crystal  symmetry  case  method  result
ReCoCu2AuGe  Pmma, No. 51  -  r2SCAN  E_form 0.05 eV atom⁻¹
LaNb2O6  C2/m  -  r2SCAN+DMFT at 600 K, paramagnetic  correlation-induced mass enhancement calculated with DMFT 1.11; DMFT Sommerfeld coefficient per mole of formula units 1.8 mJ/(mol K²); largest DMFT instantaneous on-site magnetic moment (z component) 1.39 μB; DMFT long-time local moment along one axis in the paramagnetic state, maximum over sites 0.05 μB; E_g (DMFT, paramagnetic) 0.0 eV
LiBe4In4Al5Si6N20  Pc  -  G0W0@r2SCAN  calculated direct–fundamental quasiparticle gap difference (G₀W₀, electron–hole interaction neglected) 0.15 eV
Co-Rh-Pd compound Co6RhPd  Fm-3m, No. 225  double counting: fixed, bands: pbesol, kelvin: 600  PBEsol+DMFT at 600 K with a fixed double counting, paramagnetic  E_g (DMFT, paramagnetic) 0.0 eV; correlation-induced mass enhancement calculated with DMFT 2.50; DMFT Sommerfeld coefficient per mole of formula units 140.2 mJ/(mol K²); DMFT long-time local moment along one axis in the paramagnetic state, maximum over sites 1.00 μB; largest DMFT instantaneous on-site magnetic moment (z component) 1.71 μB